Computed values

Task: estimate the DFT (PBEsol) result for AsB4P2Sb [P-4m2] (remark: without LO-TO splitting).
Answer: highest phonon wavenumber at q = 0 (without LO–TO splitting) 745 cm^-1

Task: estimate the mBEEF result for CsHf2N3 [P-3m1].
Answer: formation energy -1.4 eV/atom

Q: What does DFT-LDA give for MgYPdAg [F-43m] (remark: doubtful: it includes the strain energy of another functional's geometry)?
A: The formation energy is -0.5 eV/atom.

Task: estimate the PET-OMAD-S (machine-learned potential) result for LuSb2Te2Y3 [Cm].
Answer: mean atomic volume 28 Å³/atom

Task: estimate the DFT-LDA result for La2SeSO6Cl2 [Pm] (remark: doubtful).
Answer: conduction-band effective mass 2.08 m0

Task: estimate the DFT (PBEsol) result for Ag3Cu [I4/mmm] (at the lattice parameters of Pd3Cu).
Answer: bulk resistivity at room temperature 1 micro-ohm cm

Q: What does hybrid DFT (HSE06) give for Cs2MoO2S2 [C2/c] (under biaxial strain of -3.6% in the (001) plane, other dimensions fixed)?
A: The theoretical bandgap is 3.1 eV.

Q: What does TASK give for vanadium(IV) telluride (VTe2) [P-6m2] (at the lattice parameters of MoTe2)?
A: The magnetic moment is 0.3 μ_B/atom.

Task: estimate the DFT (PBEsol) result for MoNbNiRu [P-1].
Answer: mean atomic volume 14 Å³/atom

Q: What does PET-OMat-S (machine-learned potential) give for AlAsGa2P2 [I-4m2] (under an applied pressure of 4 GPa)?
A: The mean phonon thermal conductivity κph at a temperature of 300 K is 28.05 W/m·K, the lattice thermal conductivity κ⊥ (normal to c) at 300 K is 30.85 W/m·K and the directionally averaged lattice thermal conductivity at 300 K without isotope scattering is 28.47 W/m·K.

Q: What does r²SCAN+D3(BJ) give for Ba2ClGaO3 [P4/nmm] (remark: without LO-TO splitting)?
A: The highest phonon wavenumber at q = 0 (without LO–TO splitting) is 609 cm^-1.

Q: What does mTASK give for half-Heusler HfPtGe [F-43m]?
A: The theoretical direct gap Eg,dir is 1.883 eV.

Q: What does DFT (r2SCAN) give for AlGaSe5 [I-4]?
A: The D_calc is 4.612 g/cm^3, the average distance from each atom to its closest neighbor is 2.458 Å, the a-axis length is 7.423 Å, the c lattice constant is 6.424 Å and the average Se-site bond length (first coordination sphere) is 2.508 Å.

Q: What does DFT (r2SCAN) give for Fe2Pt3 [I4/mmm]?
A: The magnetic moment is 1.5 μ_B/atom.

Task: estimate the hybrid DFT (HSE06) result for AlAs2Ga3N2 [P3m1] (remark: doubtful: it includes the strain energy of another functional's geometry).
Answer: formation energy -0.2 eV/atom

Task: estimate the hybrid DFT (HSE06) result for SrCdO2 [R-3m].
Answer: theoretical bandgap 3.1 eV

Task: estimate the MVS result for Ge3Si2C [I-4m2] (+0.5% biaxial strain in the (001) plane).
Answer: electronic DOS in a window of about ±0.2 eV centered on the Fermi energy 0.013 states/eV per atom

Task: estimate the DFT (r2SCAN) result for GaO6PSr2 [Fm-3m].
Answer: formation energy -2.6 eV/atom

Q: What does rev-vdW-DF2 give for Si2Sb2TeSe5 [P1] (at 1 GPa)?
A: The theoretical bandgap is 0.5 eV.

Q: What does OFR2 give for fluorite-type cobalt disilicide [Fm-3m] (under biaxial strain of +2% in the (001) plane, other dimensions fixed)?
A: The theoretical bandgap is 0.0 eV.

Q: What does DFT (r2SCAN) give for CaIrRuSn2 [I-4m2]?
A: The electronic DOS in a window of about ±0.2 eV centered on the Fermi energy is 0.513 states/eV per atom.

Task: estimate the GAM result for CsSSbTe [R3m] (remark: without LO-TO splitting).
Answer: highest phonon wavenumber at q = 0 (without LO–TO splitting) 188 cm^-1

Task: estimate the PET-OMat-S (machine-learned potential) result for AlNbW [Imma].
Answer: frequency of the lowest Γ-point optical mode (negative values denote imaginary frequencies) 80.67 cm^-1

Task: estimate the DFT (r2SCAN) result for AgAuCs2Te2 [P-6m2] (remark: without LO-TO splitting).
Answer: highest phonon wavenumber at q = 0 (without LO–TO splitting) 135 cm^-1

Q: What does DFT (r2SCAN) give for AgTlSnCl3F3 [P1] (remark: doubtful)?
A: The hole effective mass (harmonic mean over directions) is 4.205 m0.

Task: estimate the DFT (PBEsol) result for CdSTe3Zn3 [Amm2].
Answer: theoretical bandgap 0.7 eV

Q: What does DSH give for Au3Se4V [P-43m] (under biaxial strain of +1.5% in the (110) plane, other dimensions fixed)?
A: The theoretical bandgap is 1.5 eV.

Q: What does DFT-LDA give for AsN2NbTa2 [Amm2]?
A: The mean atomic volume is 13 Å³/atom.

Q: What does DFT (PBEsol) give for zinc-blende ZnS [F-43m] ((110) in-plane biaxial strain of +2%)?
A: The E(ε) − E(0) is 5.908 meV atom⁻¹ and the average in-plane normal stress (+ tensile, − compressive) is 2.858 GPa.

Task: estimate the HISS result for Hf2In5Li4Zn [I4/mmm].
Answer: electronic DOS in a window of about ±0.4 eV centered on the Fermi energy 0.292 states/eV per atom and ΔE_mix vs. P4/mmm Li2HfZn3 and P4/mmm Li2HfIn3 -0.483 meV atom⁻¹

Q: What does DFT (r2SCAN) give for Ag2AsO8PSr2 [Amm2] ([010] axis strained uniaxially by -1%)?
A: The mean atomic volume is 15 Å³/atom.

Task: estimate the DFT-LDA result for GaPd2Zr [P63/mmc].
Answer: theoretical bandgap 0.0 eV